1. α-cristobalite SiO₂(101) surface with 4.9 single silanol groups per nm², N atom (in C6H18N3Zr; bonded to 2 C and Zr; one of 3 alike) of the adsorbed product of the step O-H* + Zr(NMe2)4 → O-Zr(NMe2)3* + HNMe2, coverage 0.61 per nm²: HSE06 ΔSCF on r2SCAN+rVV10 geometries (remark: not checked against measurements; the product may have lower forms) core-level N 1s binding-energy shift (relative to N bonded to 2 C and Zr in gaseous Zr(NMe2)4) 0.28 eV
2. isolated Li⁰–Al⁰ atom pair, lowest electronic state found, relative to the separate atoms: scalar-relativistic PBE0 (remark: not checked against measurements) interaction energy (0.05 Å apart) 8102.7 eV, interaction energy (0.07 Å apart) 5202.4 eV, interaction energy (0.1 Å apart) 3125.6 eV, interaction energy (0.125 Å apart) 2205.6 eV, interaction energy (0.15 Å apart) 1626.0 eV, interaction energy (0.2 Å apart) 972.0 eV
3. gas-phase reaction Nb((CH3)3CN)(N(CH3)2)3 → Nb((CH3)3CN)(CH3NCH2)(N(CH3)2) + HN(CH3)2: transition-state theory on CCSD(T)//PBE0-D3(BJ) with Lindemann falloff (remark: the same calculation in ωB97M-V missed its lab check on main-group rates; the saddle lies below the separated products) log10 of an upper bound on the rate constant in s⁻¹ (300 °C, in 100 Pa of N2) -2.1
4. Ru_Al substitution at the CSL Σ5 (310)[001] symmetric tilt boundary in θ CuAl₂, one solute atom per 0.91 nm²: RPBE (remark: not checked against measurements) Rice-Wang change in the work of separation per solute atom (negative if embrittling) (solute left where the cleavage finds it) 0.34 eV
5. amorphous Al₂O₃ with 7.2×10¹⁴ F atoms/cm², reaction AlCl* + F* + HCl(g) → AlCl2* + HF(g) at a top Al atom (originally bonded to 2 O and 2 F), 1.11 nm² cell: r2SCAN+rVV10 (remark: not checked against measurements; a state may be metastable; one patch of a glass that a learned potential made; the surface is metastable, as it has a lower form) reaction energy of the ligand's uptake 0.41 eV
6. the reaction HCOOH* → CHOH* + O* on Ru(0001): RPBE//rev-vdW-DF2 activation barrier from the adsorbed reactant 0.90 eV, energy of the transition state relative to the gas-phase reactant 0.72 eV
7. gas-phase dissociative ionization e⁻ + AlCl3(SMe2) → AlCl2(SMe2)⁺ + Cl + 2 e⁻: r2SCAN-D4//ωB97X-D3(BJ) (remark: not checked against measurements) thermochemical threshold energy at 0 K 11.24 eV
8. surface reaction SiCl₂* → SiCl* + Cl* on the Si-terminated PtSi(011) surface (axes b < a < c): rev-vdW-DF2 Si-Cl distance in the transition state (breaking bond) 3.04 Å, magnitude of the transition state's imaginary frequency (rigid slab) 85 cm-1, net Bader charge on the adsorbate in the transition state 0.02 e, zero-point correction to the forward barrier -0.02 eV
9. the gas-phase reaction Si(CH3)2(N(CH3)2)2 + SiF(OSiH3)3 → SiF(CH3)2(N(CH3)2) + Si(OSiH3)3(N(CH3)2), second reactant: a molecular model of a fluoride; surface modeled: silica: transition-state theory with Eckart tunneling on PW6B95-D3(BJ)//ωB97X-D3(BJ) (remark: not checked against measurements) log10 of the rate constant in cm³ molecule⁻¹ s⁻¹ (100 °C, high-pressure limit) -27.1, log10 of the rate constant in cm³ molecule⁻¹ s⁻¹ (200 °C, high-pressure limit) -25.1, log10 of the rate constant in cm³ molecule⁻¹ s⁻¹ (300 °C, high-pressure limit) -23.8, log10 of the rate constant in cm³ molecule⁻¹ s⁻¹ (400 °C, high-pressure limit) -22.8
10. amorphous InGaZnO₄ quenched at 270 K/ps, O atom (bonded to 2 In and 1 Zn; 3.80 Å from the defect) at an O vacancy holding one H (charge +1; as H on metal; the missing O was bonded to 1 Ga and 3 Zn; nearest metals Ga at 1.8 Å, Zn at 2.1 Å, Zn at 2.3 Å, Zn at 2.8 Å and Zn at 2.9 Å): DFT-r2SCAN (remark: such values missed their lab check; a learned potential made the glass) quadrupole coupling C_Q of ¹⁷O 5.27 MHz, field-gradient asymmetry η 0.85
11. monoclinic hafnium oxide, complex formed by nitrogen replacing oxygen and nitrogen replacing oxygen, charge +1, spin 1/2, on the O site with 3 Hf at a mean 2.08 Å and the O site with 3 Hf at a mean 2.08 Å, about C1 symmetry, nucleus: Hf with 5 O at 2.09 to 2.17 Å and 2 N at 2.10 to 2.19 Å, 2.1 Å from the atom with the most spin: DFT-HSE06 net spin on the atom (in its Voronoi cell) 0.000 electrons, net d spin on the atom (in its PAW sphere) -0.004 electrons
12. ZrO₂:(Gd,F) in the polar Pca2₁ phase, 6.25% cation-site Gd and 3.12% anion-site F, stress-free, one quasi-random Zr30Gd2O62F2 cell, uniform polarization reversal with oxygen crossing the cation planes, through Pbcm: DFT-r2SCAN (remark: the same calculation in r2SCAN+rVV10 missed its lab check; real films switch at far lower fields) intrinsic coercive field from the path's steepest slope (forward) 15.0 MV/cm, intrinsic coercive field from the path's steepest slope (backward) 14.5 MV/cm
13. SiH₃(NiPr₂) adsorbate on the clean (110) surface of tantalum, coverage 0.81 per nm², intact: r2SCAN+rVV10 (remark: at best metastable, as a reacted form is lower in r2SCAN+rVV10) deformation energy of the surface 0.34 eV, deformation energy of the adsorbate 2.57 eV, interaction energy of the deformed adsorbate and surface -5.87 eV, nonlocal dispersion term of the adsorption energy -0.80 eV
14. the aqueous oxidation of the Ge-Si bond of GeH(SiH3)F-SiH3 (a cluster model of SiGe) by HO2⁻, 3 further explicit waters, etchant at 1 mol/L, multistep oxidation: ωB97M-V/C-PCM//B3LYP-D4 (remark: this method missed its lab check; the vibrations don't confirm a saddle) Gibbs energy of the second transition state relative to the separated reactants (Si-O forms and Ge-O breaks, 25 °C) 11.4 kJ/mol
15. hydroxylated wurtzite ZnO(0001), with 5.6 bridging OH per nm², C atom (in C2H6GaO; bonded to 3 H and C) of the adsorbed product of the step O-GaEt2* + H2O → O-GaEt(OH)* + C2H6 (earlier: GaEt3 binds at O-H and loses Et as C2H6), coverage 0.92 per nm²: PBEsol ΔSCF on r2SCAN+rVV10 geometries (remark: its lab check passed, but had no case like this; the slab has an unscreened polarization field; the slab's own field lowers the top's lines by roughly 0.2 eV against the substrate's; the product may have lower forms) core-level C 1s binding energy (from the vacuum level of the adsorbate-free surface, calibrated to one measured line) 288.54 eV
16. reaction MoHCp(CO)3(g) + 1/4 CH3CH(CH3)OH(g) → Mo(s) + 1/4 CH3C(CH3)O(g) + 13/8 CH2CHCCH(g) + 3/2 CO2(g): optB88-vdW//rev-vdW-DF2 (remark: this method missed its lab check, putting depositions too far uphill) electronic reaction energy 2.97 eV, reaction free energy with each gas at 1 bar (200 °C) 1.25 eV, reaction free energy with each gas at 1 bar (300 °C) 0.90 eV, reaction free energy with each gas at 1 bar (400 °C) 0.55 eV
17. the gas-phase dissociative electron attachment e⁻ + AlH2(NMe2) → AlH(NMe2) + H⁻: r2SCAN-D4//ωB97X-D3(BJ) (remark: not checked against measurements) thermochemical threshold energy at 0 K 2.78 eV
18. SiH₃N(C(CH₃)(NCH₃))(CH₃)* → SiH₂N(C(CH₃)(NCH₃))(CH₃)* + H* on the Si-terminated NiSi₂(111) surface: r2SCAN+rVV10//rev-vdW-DF2 (remark: not checked against measurements) reaction energy (each species adsorbed separately) -1.03 eV
19. bare tungsten(110), reaction Zr(NMe2)4 → C8H23N4Zr* + H* (by C-H scission; Zr(NMe2)4 = tetrakis(dimethylamido)zirconium) at a full inhibitor layer of acetylacetone (enol) (bound by Hacac → C5H7O2* + ½ H2; 2.7 per nm²), less one molecule per cell,, 1.48 nm² cell, gas at 10 Pa: transition-state theory on optB88-vdW//r2SCAN+rVV10 (remark: not checked against measurements; assumes that the H is carried off; with estimated vibrations) log10 of the net rate per site in s⁻¹, ignoring competing reactions (150 °C) -0.1, log10 of the net rate per site in s⁻¹, ignoring competing reactions (250 °C) -1.4, log10 of the net rate per site in s⁻¹, ignoring competing reactions (350 °C) -2.3
20. pristine (100) surface of TiN, reaction thiophene → C4H3S* + H* (by C-H scission, with the H going to the surface's N), 1.16 nm² cell: rev-vdW-DF2//r2SCAN+rVV10 (remark: r2SCAN+rVV10 missed its lab check on barriers; its electronic state is in doubt) activation barrier (from the adsorbed state) 1.41 eV, transition-state energy (relative to the separated reactants) 0.51 eV
21. aqueous conversion of [In(C5H10NO2S)(H2O)4]²⁺ (pentagonal bipyramidal, singlet, ligand bound by 1 amine N, 1 carboxyl O and 1 thioether S) to [In(C5H10NO2S)(H2O)3]²⁺ (octahedral, singlet, ligand bound by 1 amine N, 1 carboxyl O and 1 thioether S), balanced by liquid water; ligand, in any protonation state: L-methioninate: PBE0-D3(BJ)/SMD//B3LYP-D4 with no outer waters (remark: not checked against measurements) standard Gibbs energy change at 25 °C -14.3 kJ/mol
22. diamond (carbon), yttrium at a substitutional site, neutral, 1 unpaired electron: HSE06 (partly with r2SCAN force constants) + T-matrix and Boltzmann transport (remark: the same calculation in r2SCAN missed its lab check; leaves out scattering by the defect's spin or reorientation; from a small supercell, whose images affect the defect strongly; rough, as an atom is too loosely held to be harmonic) threshold defect concentration (lowering the lattice thermal conductivity at 300 K by 10%) 1e+18 cm⁻³, threshold defect concentration (lowering the lattice thermal conductivity at 300 K by 50%) 1.3e+19 cm⁻³
23. GaAs (F-43m), Cu on Ga's site at the As core of the 90° Shockley partial, Burgers vector 1/6⟨112⟩, line along ⟨110⟩, glide plane (111), core structure: glide set, with the double-period reconstruction, one defect per 16.0 Å of line: HSE06 on r2SCAN geometries (remark: the same calculation in r2SCAN missed its lab check in Si; includes the potential of a charged line, which depends on the cell) binding energy to the dislocation (positive if they attract, charge -2) 1.18 eV
24. TaC (Fm-3m), interstitial Cl, Cl takes a site of C and pushes that atom out, under 1 bar each of HCl and H2, if no compound forms: r2SCAN+rVV10 on rescaled r2SCAN geometries (remark: not checked against measurements; the small cell strains the interstitial, raising its energy) log10 of the solubility in Cl atoms per host atom (100 °C) -125.9, log10 of the solubility in Cl atoms per host atom (400 °C) -71.8, log10 of the solubility in Cl atoms per host atom (800 °C) -46.6
25. aqueous cleavage of the Si-O bond of Si(CH=CH2)(OH)2-OSiH3 (a cluster model of a low-k film or a silane's monolayer) by HF, 3 further explicit waters, etchant at 1 mol/L, associative path: r2SCAN-D4/SMD//B3LYP-D4 (remark: this method missed its lab check) Gibbs energy barrier at 25 °C (largest rise from the reactants or any minimum reached first) 43.2 kJ/mol, log10 of the Eyring rate per bond in s⁻¹ (25 °C, 1 mol/L of etchant) 5.2
26. gaseous RuBr2(CO), name: dibromo(carbonyl)ruthenium: ωB97X-D3(BJ) Hirshfeld charge on the Ru atom 0.47 e, Hirshfeld charge on each Br atom -0.23 e, Hirshfeld charge on the carbonyl ligand 0.00 e, Hirshfeld spin population on the Ru atom 1.76, Hirshfeld spin population on each Br atom 0.13, Hirshfeld spin population on the carbonyl ligand -0.03
27. a-In–Ga–Zn–O with cation ratio In:Ga:Zn = 2:2:1, O atom (of a hydroxyl; neighbours Zn at 2.08 Å (which has 4 O), Zn at 2.08 Å (5 O), In at 2.18 Å (5 O); H at 0.988 Å; 0.99 Å from the defect) at interstitial H (charge +1; as a hydroxyl; nearest metals Zn at 2.5 Å, Zn at 2.6 Å, Ga at 2.7 Å, In at 2.7 Å and In at 2.9 Å): r2SCAN ΔSCF (remark: a learned potential made the glass; without the cell's charged background, about 0.2 eV higher per unit of positive charge) core-level O 1s binding-energy shift (relative to its element's mean in the defect-free film) 1.38 eV
28. the gas-phase dissociative ionization e⁻ + TiCl2(NMe2)2 → TiCl(NMe2)2⁺ + Cl + 2 e⁻: B2GP-PLYP-D3(BJ)//ωB97X-D3(BJ) (remark: not checked against measurements) thermochemical threshold energy at 0 K 10.97 eV
29. hafnium silicate (I4₁/amd), titanium replacing hafnium: r2SCAN with HSE06 band edges (remark: this method missed its lab check) highest stable charge 0.00 e, lowest stable charge -2 e
30. InP (110) surface, bare before adsorption, with 2.7 × 10¹⁴ H atoms/cm² adsorbed, removal of one surface atom as PH3(g), 1.47 nm² cell: HSE06//r2SCAN+rVV10 (remark: not checked against measurements; an upper bound) removal energy (at the easiest site found, with any ligands taken from the surface) 1.16 eV
31. amorphous phase of Ga₂O₃, reaction Ga-O + H2O → Ga-OH + H-O of one molecule with one Ga-O bond, at one 1.82 Å bond picked as typical, with the attacked Ga bonded to 4 O, and the leaving O to 3 Ga at angles of 119° and 133° to the bond: transition-state theory on r2SCAN+rVV10 (remark: not checked against measurements; a learned potential made the glass; other bonds change too; may be several orders of magnitude too high; the search is unsure in glasses with a metal; the attacked bond doesn't fully break; no tunnelling or back reaction) log10 of the rate constant in s⁻¹ (once the molecule is beside the bond, 25 °C) -19.3, log10 of the rate per bond in s⁻¹ (in equilibrium with the gas at 1 bar, 25 °C) -19.3
32. wurtzite-structure AlN with 33.3% of its cation sites occupied by La, (0001) film at +2% biaxial strain, one quasi-random Al32La16N48 cell: DFT (LDA) (remark: the same calculation in r2SCAN+rVV10 missed its lab check) electromechanical coupling kt² 6.1 %